Relaxed structures from a DFT study of Cu substituting for Mo at the coincidence interface of tetragonal MoSi2(110) with O-terminated α-quartz SiO2(0001)

They can include metastable forms and reference structures, such as a clean host or a free molecule. Learned potentials proposed many of the starting structures, and made any amorphous part.

A periodic cell (CuMo46O84Si129), relaxed in r2SCAN with the first 48 atoms held:
260
Lattice="13.5521 0 0 6.7438 11.755 0 -0.2335 0.089 22.9267" pbc="T T T"
Si 16.516 5.208 0.252
Si 14.206 8.975 0.281
Si 16.353 10.419 0.336
Si 7.395 2.476 0.444
Si 11.933 5.32 0.374
Si 7.378 5.059 0.493
Si 9.69 6.48 0.521
Si 7.354 10.395 0.459
Si 11.919 10.469 0.474
Mo 9.691 11.632 0.635
Si 2.939 2.711 0.666
Mo 9.672 3.852 0.741
Mo 14.16 3.919 0.703
Mo 7.372 7.801 0.739
Mo 16.52 7.82 0.676
Mo 18.681 11.581 0.721
Si 5.207 1.284 0.845
Mo 5.17 3.839 0.82
Si 14.221 6.475 0.783
Mo 11.906 7.844 0.814
Mo 14.148 11.671 0.774
Si 9.551 1.259 0.918
Si 5.196 6.381 0.853
Si 9.777 9.135 0.862
Si 18.684 9.075 0.961
Si 13.561 1.619 1.105
Si 11.735 5.017 20.385
Si 16.52 6.663 20.63
Si 7.005 3.799 20.745
Si 12.997 10.16 20.708
Si 10.858 0.272 20.845
Si 2.146 1.629 20.866
O 11.549 3.495 20.899
Si 7.978 8.313 20.953
O 2.802 5.294 21.49
O 13.618 8.91 21.526
O 2.365 0.235 21.636
O 16.378 7.924 21.607
O 7.434 2.557 21.688
O 6.739 5.064 21.739
O 11.591 6.006 21.662
O 17.234 10.795 21.851
O 12.468 11.173 21.883
O 11.331 1.356 22
O 8.478 7.139 22.009
O 7.2 9.367 21.969
O 1.94 2.75 22.056
Si 11.523 3.014 22.494
Si 4.02 0.564 2.942
Mo 1.794 1.884 2.894
Si 8.567 3.205 2.904
Si 13.046 3.307 2.926
Si 6.295 4.484 2.928
Si 10.8 4.502 2.852
Si 15.305 4.531 2.895
Mo 8.548 5.828 2.944
Si 10.814 7.133 2.93
Si 15.352 7.15 2.926
Si 8.504 8.412 2.93
Si 13.059 8.455 2.909
Si 8.542 11.037 2.89
Si 13.065 11.023 2.898
Si 17.541 11.033 2.891
Si 8.528 0.552 3.007
Mo 6.281 1.893 3.017
Mo 10.824 1.872 2.995
Si 4.042 3.232 2.966
Mo 4.03 5.832 3.02
Mo 13.069 5.844 2.965
Si 6.302 7.119 2.978
Si 17.528 8.423 3.026
Mo 6.286 9.726 3.027
Mo 10.78 9.745 3.02
Mo 15.319 9.73 3.027
Si 13.059 0.472 3.07
Si 0.66 1.257 5.214
Si 5.178 1.252 5.188
Si 9.704 1.256 5.208
Si 2.879 2.55 5.193
Si 7.421 2.556 5.224
Si 11.925 2.553 5.212
Mo 5.154 3.863 5.239
Mo 9.676 3.863 5.212
Mo 14.186 3.851 5.212
Si 7.428 5.17 5.192
Si 11.93 5.167 5.185
Si 16.44 5.177 5.234
Si 5.132 6.468 5.222
Si 9.645 6.454 5.165
Si 14.171 6.468 5.184
Mo 7.409 7.767 5.247
Mo 11.92 7.772 5.225
Si 9.661 9.09 5.186
Si 14.194 9.093 5.197
Si 11.919 10.39 5.206
Si 16.413 10.369 5.248
Mo 9.64 11.707 5.219
Mo 14.167 11.7 5.245
Mo 16.433 7.77 5.272
Si 5.146 9.085 5.255
Si 7.389 10.367 5.253
Mo 18.689 11.689 5.256
Si 4.022 0.593 7.419
Si 10.79 7.107 7.399
Si 13.037 8.428 7.443
Si 8.548 0.61 7.47
Si 13.034 0.602 7.487
Mo 1.758 1.901 7.468
Mo 6.292 1.903 7.484
Mo 10.788 1.924 7.47
Si 4.034 3.227 7.463
Si 8.56 3.211 7.51
Si 13.055 3.187 7.507
Si 6.277 4.516 7.491
Si 10.776 4.487 7.474
Si 15.314 4.505 7.536
Mo 4.005 5.834 7.49
Mo 8.561 5.809 7.514
Mo 13.045 5.812 7.492
Si 6.274 7.136 7.512
Si 15.291 7.157 7.483
Si 8.523 8.414 7.47
Mo 6.259 9.714 7.509
Mo 10.783 9.73 7.454
Mo 15.269 9.75 7.539
Si 8.489 11.033 7.486
Si 13.057 11.046 7.478
Si 17.56 11.05 7.511
Si 17.584 8.455 7.62
Cu 11.878 7.681 9.495
Mo 5.131 3.874 9.617
Si 12.039 4.753 9.613
Si 9.644 9.092 9.644
Si 11.827 10.542 9.624
Si 5.1 1.316 9.671
Si 9.736 1.293 9.705
Si 14.116 1.275 9.68
Si 2.903 2.457 9.654
Si 9.733 6.438 9.701
Si 14.126 6.406 9.72
Si 5.109 6.511 9.732
Mo 7.472 7.728 9.746
Si 16.424 10.474 9.747
Mo 9.576 11.645 9.656
Mo 14.086 11.739 9.725
Mo 18.669 11.72 9.686
Si 7.356 2.592 9.757
Mo 14.307 3.816 9.793
Mo 9.718 3.861 9.784
Si 7.441 5.11 9.755
Si 2.94 5.253 9.789
Mo 16.345 7.844 9.763
Si 7.321 10.343 9.805
Mo 18.661 9.15 10.267
Si 14.259 9.301 10.37
Mo 11.861 2.422 10.863
Si 12.762 8.06 11.717
Si 15.682 4.012 11.849
O 10.041 3.616 11.947
Si 7.658 6.696 11.934
Si 8.919 11.52 11.922
Si 6.764 0.602 11.953
Si 16.723 8.755 11.982
O 3.536 3.277 12.374
O 18.341 8.796 12.537
O 5.426 1.33 12.56
O 11.443 8.564 12.586
O 0.815 0.208 12.678
O 12.466 2.107 12.688
O 8.793 5.846 12.729
O 13.565 7.062 12.738
O 6.358 6.639 12.954
O 15.908 9.706 13.006
O 9.65 10.557 12.976
O 15.31 5.013 13.074
Si 9.462 4.424 13.224
O 7.654 0.22 13.252
Si 4.52 2.429 13.365
Si 13.376 1.121 13.587
Si 10.58 9.435 13.649
Si 5.622 7.903 13.652
Si 14.359 6.12 13.784
O 8.259 3.619 14.024
Si 15.29 10.832 13.987
O 5.572 3.409 14.095
O 10.643 4.811 14.277
O 6.794 8.827 14.281
O 3.522 1.624 14.354
O 12.412 0.154 14.464
O 9.512 8.535 14.485
O 11.642 10.248 14.54
O 14.396 1.917 14.58
O 13.258 5.348 14.667
O 15.372 7.032 14.673
O 4.499 7.383 14.678
O 16.51 11.566 14.701
Si 6.936 3.587 14.975
O 14.286 10.089 15.001
Si 11.8 5.159 15.35
Si 8.089 8.7 15.271
Si 2.265 1.886 15.36
Si 11.154 0.069 15.473
Si 16.717 7.148 15.578
Si 12.811 10.253 15.648
O 6.774 4.983 15.774
O 7.006 2.347 16.024
O 2.467 3.342 15.997
O 11.447 6.553 16.115
O 7.867 7.381 16.149
O 10.953 1.477 16.22
O 8.124 10.027 16.18
O 11.943 3.942 16.409
O 3.377 5.787 16.41
O 12.716 11.662 16.413
O 2.318 0.722 16.477
O 16.57 8.432 16.548
O 18.143 10.592 16.498
O 12.572 8.981 16.582
Si 7.34 6.038 16.86
Si 6.561 1.236 17.119
Si 2.719 4.482 17.103
Si 11.371 2.666 17.218
Si 11.967 7.625 17.213
Si 8.531 11.159 17.253
Si 17.348 9.538 17.448
O 8.63 5.369 17.558
O 14.836 4.884 17.725
O 7.902 0.808 17.93
O 6.144 6.433 17.879
O 10.042 3.14 18.016
O 13.203 6.995 18.025
O 5.37 1.797 18.064
O 10.7 8.091 18.118
O 7.219 11.582 18.101
O 12.519 2.068 18.194
O 3.75 3.913 18.2
O 9.704 10.577 18.212
O 16.231 10.375 18.277
O 4.895 8.775 18.366
Si 9.361 4.461 18.664
Si 14.165 5.933 18.761
Si 13.256 0.9 19.039
Si 4.531 2.783 19.048
Si 5.554 7.431 19.02
Si 15.324 11.53 18.974
Si 10.345 9.356 19.073
O 10.562 5.34 19.314
O 15.364 6.715 19.489
O 8.231 4.051 19.73
O 13.217 5.105 19.762
O 11.721 9.8 19.782
O 14.128 10.85 19.801
O 3.435 1.976 19.93
O 4.421 6.678 19.877
O 6.85 7.819 19.924
O 18.886 11.812 19.885
O 9.566 0.63 19.953
O 0.787 1.618 19.992
O 5.617 3.517 19.981
O 9.245 8.905 20.175

A periodic cell (CuMo46O84Si129), relaxed in r2SCAN with the first 48 atoms held:
260
Lattice="13.5521 0 0 6.7438 11.755 0 -0.2335 0.089 22.9267" pbc="T T T"
Si 16.516 5.208 0.252
Si 14.206 8.975 0.281
Si 16.353 10.419 0.336
Si 7.395 2.476 0.444
Si 11.933 5.32 0.374
Si 7.378 5.059 0.493
Si 9.69 6.48 0.521
Si 7.354 10.395 0.459
Si 11.919 10.469 0.474
Mo 9.691 11.632 0.635
Si 2.939 2.711 0.666
Mo 9.672 3.852 0.741
Mo 14.16 3.919 0.703
Mo 7.372 7.801 0.739
Mo 16.52 7.82 0.676
Mo 18.681 11.581 0.721
Si 5.207 1.284 0.845
Mo 5.17 3.839 0.82
Si 14.221 6.475 0.783
Mo 11.906 7.844 0.814
Mo 14.148 11.671 0.774
Si 9.551 1.259 0.918
Si 5.196 6.381 0.853
Si 9.777 9.135 0.862
Si 18.684 9.075 0.961
Si 13.561 1.619 1.105
Si 11.735 5.017 20.385
Si 16.52 6.663 20.63
Si 7.005 3.799 20.745
Si 12.997 10.16 20.708
Si 10.858 0.272 20.845
Si 2.146 1.629 20.866
O 11.549 3.495 20.899
Si 7.978 8.313 20.953
O 2.802 5.294 21.49
O 13.618 8.91 21.526
O 2.365 0.235 21.636
O 16.378 7.924 21.607
O 7.434 2.557 21.688
O 6.739 5.064 21.739
O 11.591 6.006 21.662
O 17.234 10.795 21.851
O 12.468 11.173 21.883
O 11.331 1.356 22
O 8.478 7.139 22.009
O 7.2 9.367 21.969
O 1.94 2.75 22.056
Si 11.523 3.014 22.494
Si 4.031 0.565 2.942
Mo 1.802 1.888 2.884
Si 8.581 3.208 2.913
Si 13.053 3.309 2.93
Si 6.308 4.486 2.925
Si 10.81 4.506 2.857
Si 15.314 4.533 2.894
Mo 8.56 5.832 2.939
Si 10.825 7.132 2.942
Si 15.358 7.151 2.923
Si 8.517 8.414 2.935
Si 13.065 8.455 2.915
Si 8.552 11.039 2.892
Si 13.075 11.022 2.903
Si 17.554 11.037 2.895
Si 8.539 0.555 3.008
Mo 6.294 1.894 3.007
Mo 10.838 1.874 2.987
Si 4.051 3.232 2.963
Mo 4.042 5.835 3.01
Mo 13.078 5.844 2.963
Si 6.315 7.121 2.976
Si 17.54 8.424 3.022
Mo 6.299 9.73 3.018
Mo 10.79 9.747 3.018
Mo 15.332 9.733 3.01
Si 13.075 0.477 3.075
Si 5.194 1.25 5.18
Si 0.674 1.258 5.226
Si 9.725 1.261 5.218
Si 2.9 2.552 5.185
Si 7.443 2.555 5.218
Si 11.944 2.561 5.215
Mo 14.206 3.85 5.199
Mo 5.174 3.864 5.22
Mo 9.698 3.865 5.21
Si 2.907 5.177 5.223
Si 7.451 5.171 5.192
Si 11.945 5.17 5.221
Si 5.155 6.472 5.209
Si 9.669 6.454 5.182
Si 14.183 6.47 5.185
Mo 7.425 7.776 5.241
Mo 11.94 7.771 5.22
Si 5.172 9.095 5.247
Si 9.684 9.087 5.201
Si 14.209 9.095 5.198
Si 11.934 10.384 5.221
Si 16.44 10.381 5.217
Mo 9.653 11.713 5.204
Mo 14.185 11.698 5.233
Mo 16.455 7.777 5.251
Si 7.412 10.374 5.251
Mo 18.713 11.694 5.256
Si 4.049 0.578 7.415
Mo 1.798 1.907 7.448
Si 10.82 7.111 7.448
Si 8.572 0.606 7.462
Si 13.052 0.625 7.528
Mo 6.312 1.903 7.456
Mo 10.803 1.916 7.457
Si 4.063 3.226 7.453
Si 8.586 3.219 7.506
Si 13.092 3.208 7.519
Si 6.3 4.515 7.469
Si 15.344 4.511 7.522
Mo 4.04 5.839 7.457
Mo 8.566 5.797 7.485
Mo 13.08 5.806 7.494
Si 6.298 7.131 7.5
Si 15.331 7.137 7.453
Si 8.556 8.415 7.484
Si 13.064 8.431 7.479
Si 17.614 8.462 7.542
Mo 6.28 9.729 7.523
Mo 10.799 9.73 7.453
Mo 15.322 9.75 7.493
Si 8.525 11.038 7.486
Si 13.055 11.049 7.492
Si 17.591 11.057 7.548
Si 10.818 4.475 7.576
Si 5.131 1.261 9.631
Si 2.963 2.465 9.647
Mo 5.171 3.865 9.607
Mo 9.619 11.671 9.637
Si 0.668 1.306 9.681
Si 9.729 1.278 9.687
Si 7.357 2.542 9.712
Si 7.453 5.127 9.711
Si 2.983 5.237 9.738
Si 5.133 6.483 9.735
Si 9.729 6.473 9.684
Si 14.194 6.474 9.726
Mo 7.458 7.731 9.724
Mo 11.963 7.758 9.667
Mo 16.453 7.846 9.707
Si 9.741 9.046 9.73
Si 11.859 10.366 9.75
Mo 14.121 11.737 9.69
Mo 14.391 3.863 9.78
Si 12.082 5.05 9.786
Si 14.189 9.142 9.76
Si 7.417 10.338 9.77
Si 16.381 10.485 9.787
Mo 18.72 11.68 9.757
Mo 9.667 3.893 9.899
Mo 18.691 9.185 10.185
Cu 12.178 2.679 10.8
Si 6.747 0.525 11.926
O 9.709 3.807 11.912
Si 15.581 3.905 11.906
Si 7.557 6.779 11.936
Si 16.641 8.721 11.939
Si 9.053 11.206 11.911
Si 12.315 7.518 11.991
O 12.606 1.319 12.164
O 3.496 3.212 12.321
O 5.415 1.3 12.504
O 18.226 8.84 12.555
O 9.874 10.008 12.625
O 13.656 6.918 12.697
O 8.658 6.008 12.855
O 6.207 6.675 12.886
O 15.724 9.609 12.934
O 7.783 11.43 12.9
O 15.302 4.869 13.191
O 7.609 0.179 13.256
Si 4.477 2.359 13.319
Si 9.281 4.547 13.273
O 11.385 7.926 13.269
Si 13.442 0.757 13.394
Si 5.496 7.912 13.648
Si 14.339 6.001 13.844
Si 10.558 9.206 13.825
Si 15.254 10.778 13.955
O 5.489 3.353 14.086
O 8.146 3.689 14.089
O 10.555 4.828 14.243
O 3.495 1.541 14.307
O 14.384 1.811 14.271
O 6.679 8.802 14.307
O 11.631 10.221 14.485
O 19.211 11.789 14.491
O 16.555 11.469 14.568
O 13.164 5.287 14.671
O 15.291 6.957 14.739
O 4.398 7.347 14.674
O 9.384 8.691 14.789
Si 6.82 3.503 15.01
O 14.286 10.088 15.043
Si 2.154 1.736 15.221
Si 11.707 5.091 15.348
Si 7.886 8.641 15.392
Si 17.905 11.696 15.427
Si 16.662 7.024 15.606
Si 12.778 10.187 15.631
O 6.596 4.809 15.926
O 6.936 2.191 15.96
O 2.286 3.13 16.023
O 7.704 7.2 16.053
O 2.149 0.469 16.23
O 11.366 6.431 16.198
O 10.928 1.306 16.26
O 11.847 3.803 16.311
O 3.333 5.584 16.293
O 18.071 10.423 16.418
O 12.515 8.858 16.477
O 7.772 9.821 16.469
O 12.64 11.541 16.484
O 16.537 8.238 16.666
Si 7.252 5.916 16.896
Si 6.538 1.127 17.119
Si 2.66 4.319 17.052
Si 11.313 2.562 17.193
Si 11.947 7.547 17.218
Si 8.43 11.062 17.257
O 8.6 5.309 17.542
Si 17.319 9.429 17.454
O 14.835 4.814 17.738
O 7.918 0.723 17.877
O 6.114 6.363 17.948
O 9.998 3.079 17.993
O 13.227 6.952 17.99
O 5.405 1.72 18.11
O 3.744 3.788 18.119
O 9.692 10.53 18.141
O 12.484 2.069 18.2
O 10.725 8.056 18.16
O 7.248 11.642 18.176
O 16.228 10.301 18.282
O 4.904 8.742 18.385
Si 9.358 4.417 18.65
Si 14.181 5.899 18.752
Si 4.548 2.736 19.042
Si 15.338 11.481 18.956
Si 13.247 0.943 19.075
Si 5.555 7.408 19.052
Si 10.345 9.351 19.062
O 10.573 5.295 19.283
O 15.382 6.693 19.469
O 8.243 4.04 19.744
O 13.223 5.112 19.777
O 11.713 9.825 19.775
O 14.136 10.84 19.805
O 9.578 0.601 19.922
O 3.446 1.956 19.942
O 4.432 6.665 19.92
O 6.858 7.808 19.93
O 18.9 11.822 19.91
O 0.77 1.681 20.022
O 5.62 3.52 19.959
O 9.238 8.919 20.171

A slab (CuMo46O84Si129, net moment 1.7 μB), relaxed in r2SCAN with the first 48 atoms held:
260
Lattice="13.5521 0 0 6.7438 11.755 0 0 0 35.76" pbc="T T F"
Si 11.735 5.017 15.068
Si 16.52 6.663 15.313
Si 7.005 3.799 15.428
Si 12.997 10.16 15.391
Si 10.858 0.272 15.528
Si 2.146 1.629 15.549
O 11.549 3.495 15.582
Si 7.978 8.313 15.636
O 16.354 5.294 16.173
O 13.618 8.91 16.209
O 2.365 0.235 16.319
O 11.591 6.006 16.345
O 16.378 7.924 16.29
O 7.434 2.557 16.372
O 6.739 5.064 16.422
O 17.234 10.795 16.534
O 12.468 11.173 16.567
O 11.331 1.356 16.683
O 1.94 2.75 16.739
O 8.478 7.139 16.692
O 7.2 9.367 16.652
Si 11.523 3.014 17.177
Si 16.282 5.297 17.862
Si 13.972 9.064 17.891
Si 16.12 10.508 17.946
Si 11.7 5.409 17.984
Si 7.162 2.565 18.054
Si 7.144 5.148 18.103
Si 9.457 6.569 18.131
Si 7.121 10.484 18.069
Si 11.685 10.558 18.084
Mo 9.457 11.721 18.245
Si 2.705 2.8 18.276
Mo 13.926 4.008 18.313
Mo 7.139 7.89 18.349
Mo 16.287 7.909 18.286
Mo 18.447 11.67 18.331
Mo 7.171 0.005 18.384
Mo 4.936 3.928 18.43
Mo 9.439 3.941 18.351
Si 13.987 6.564 18.393
Mo 11.673 7.933 18.424
Si 9.317 1.348 18.528
Si 4.974 1.372 18.454
Si 4.962 6.47 18.463
Si 9.544 9.224 18.472
Si 18.451 9.164 18.571
Si 13.327 1.708 18.715
O 4.017 2.944 6.503
O 4.984 1.688 6.69
O 5.432 7.741 6.85
O 13.777 0.628 6.863
O 8.922 5.314 6.885
O 11.011 8.506 6.966
O 15.117 11.38 7.111
O 15.075 5.351 7.189
O 7.626 11.172 7.71
Si 4.432 2.481 7.996
O 8.367 6.208 8.11
O 17.594 9.546 8.065
O 11.448 7.616 8.238
O 15.634 4.368 8.336
Si 5.093 8.266 8.332
Si 9.086 4.78 8.402
O 16.235 9.178 8.428
Si 13.545 0.549 8.461
Si 10.578 8.978 8.452
Si 15.376 10.638 8.485
Si 14.602 5.573 8.724
O 5.465 3.345 8.871
O 3.416 1.703 8.966
O 8.16 3.59 8.963
O 9.074 8.895 8.959
O 12.119 0.214 9.08
O 10.515 4.707 9.113
O 6.395 8.839 9.109
O 13.121 5.21 9.179
O 11.344 10.198 9.183
O 4.346 7.21 9.311
O 14.042 10.127 9.265
O 14.307 1.58 9.436
O 16.226 11.611 9.484
O 15.196 6.77 9.618
Si 6.767 3.549 9.796
Si 7.782 8.755 9.907
Si 11.769 5.092 10.046
Si 2.239 1.773 10.06
Si 12.687 10.222 10.106
Si 10.924 0.048 10.152
Si 16.658 7.015 10.31
O 6.63 4.959 10.572
O 7.831 7.362 10.728
O 6.851 2.326 10.842
O 2.299 3.209 10.78
O 11.479 6.482 10.828
O 7.869 9.998 10.95
O 10.853 1.418 11.001
O 12.666 11.582 10.989
O 2.451 0.577 11.138
O 11.972 3.877 11.104
O 3.41 5.647 11.135
O 12.58 8.937 11.085
O 17.999 10.539 11.128
O 16.551 8.273 11.333
Si 7.287 6.075 11.528
Si 6.497 1.091 11.807
Si 2.718 4.365 11.816
Si 12.039 7.622 11.831
Si 11.323 2.64 11.919
Si 8.499 11.107 11.93
Si 17.296 9.472 12.123
O 8.594 5.433 12.247
O 14.876 4.829 12.495
O 7.879 0.685 12.565
O 6.132 6.504 12.573
O 13.29 7.017 12.648
O 10.001 3.188 12.687
O 3.793 3.76 12.85
O 10.801 8.073 12.793
O 7.249 11.663 12.801
O 5.358 1.565 12.869
O 12.451 2.076 12.944
O 9.649 10.473 12.886
O 16.195 10.282 13.003
O 18.442 8.821 13.082
Si 9.336 4.509 13.334
Si 14.185 5.94 13.437
Si 15.328 11.481 13.646
Si 13.247 0.927 13.744
Si 4.566 2.672 13.743
Si 5.538 7.474 13.715
Si 10.364 9.307 13.743
O 10.549 5.352 14.017
O 15.357 6.734 14.196
O 8.23 4.089 14.432
O 13.206 5.149 14.446
O 11.713 9.812 14.478
O 14.146 10.862 14.54
O 12.171 0.049 14.614
O 9.581 0.608 14.608
O 4.424 6.691 14.581
O 6.829 7.839 14.638
O 14.325 1.654 14.709
O 3.459 1.942 14.672
O 5.637 3.469 14.653
O 9.279 8.84 14.869
Mo 1.567 1.971 20.508
Si 8.338 3.289 20.513
Si 12.816 3.396 20.534
Si 6.065 4.566 20.539
Si 10.571 4.593 20.46
Si 15.076 4.617 20.504
Mo 8.318 5.919 20.548
Si 10.586 7.223 20.543
Si 15.121 7.237 20.523
Si 8.281 8.504 20.544
Si 12.829 8.548 20.52
Si 8.319 11.128 20.504
Si 12.836 11.112 20.516
Si 17.317 11.128 20.5
Si 8.298 0.644 20.619
Si 3.796 0.654 20.561
Mo 6.053 1.974 20.629
Mo 10.599 1.962 20.601
Si 3.812 3.315 20.574
Mo 3.801 5.921 20.619
Mo 12.84 5.933 20.571
Si 6.077 7.208 20.582
Si 17.304 8.514 20.624
Mo 6.066 9.82 20.626
Mo 10.553 9.837 20.639
Mo 15.094 9.823 20.623
Si 12.84 0.568 20.682
Mo 2.671 0.041 22.85
Si 4.947 1.333 22.819
Si 9.478 1.345 22.822
Si 13.991 1.352 22.833
Si 2.66 2.638 22.813
Si 7.189 2.629 22.84
Si 11.712 2.649 22.824
Mo 4.927 3.938 22.838
Mo 13.969 3.941 22.813
Mo 9.453 3.95 22.808
Si 7.2 5.253 22.785
Si 11.709 5.261 22.799
Si 16.22 5.252 22.832
Si 4.917 6.549 22.807
Si 9.426 6.546 22.771
Si 13.946 6.562 22.772
Mo 11.701 7.868 22.83
Mo 16.222 7.867 22.849
Si 9.443 9.176 22.813
Si 13.968 9.188 22.804
Si 18.49 9.18 22.836
Si 11.7 10.479 22.847
Si 16.203 10.474 22.813
Mo 7.204 0.031 22.868
Mo 11.736 0.026 22.858
Mo 7.181 7.866 22.851
Si 7.178 10.464 22.857
Mo 10.572 1.999 25.045
Si 10.601 7.215 25.04
Si 15.109 7.246 25.014
Si 3.788 0.655 25.089
Si 8.327 0.695 25.142
Si 12.834 0.696 25.116
Mo 1.548 1.996 25.092
Mo 6.044 1.979 25.118
Si 3.8 3.288 25.14
Si 8.328 3.305 25.081
Si 6.022 4.564 25.051
Si 10.545 4.582 25.071
Si 15.09 4.603 25.128
Mo 3.798 5.897 25.056
Mo 8.31 5.893 25.05
Mo 12.843 5.917 25.074
Si 6.045 7.198 25.119
Si 8.312 8.482 25.098
Si 12.826 8.521 25.091
Si 17.382 8.533 25.095
Mo 6.038 9.808 25.129
Mo 10.564 9.809 25.087
Mo 15.094 9.838 25.097
Si 8.297 11.127 25.12
Si 17.364 11.15 25.104
Si 12.831 3.324 25.174
Si 12.832 11.143 25.151
Si 11.671 5.134 27.235
Si 7.073 5.171 27.201
Si 9.491 6.617 27.206
Si 14.041 6.688 27.223
Mo 16.266 7.993 27.238
Mo 7.208 0.059 27.335
Si 13.79 1.651 27.252
Si 7.237 2.637 27.309
Mo 9.336 4.075 27.329
Si 16.254 5.473 27.306
Mo 7.178 7.717 27.305
Mo 11.751 7.796 27.3
Si 7.229 10.183 27.35
Si 16.237 10.71 27.307
Mo 9.333 11.705 27.31
Mo 18.559 11.748 27.336
Si 4.875 1.173 27.357
Si 9.602 1.475 27.375
Si 2.621 2.445 27.359
Mo 4.885 3.883 27.366
Mo 14.044 4.15 27.407
Si 4.9 6.541 27.399
Si 9.527 9.12 27.368
Si 13.974 9.263 27.359
Si 11.632 10.41 27.387
Cu 11.66 2.738 27.543
Mo 18.425 9.186 27.68
Si 0.43 0.068 28.98
Si 2.693 3.974 29.05
Si 8.334 5.813 29.072
Si 12.781 6.063 29.089
Si 5.978 2.086 29.195
Si 15.592 9.449 29.238
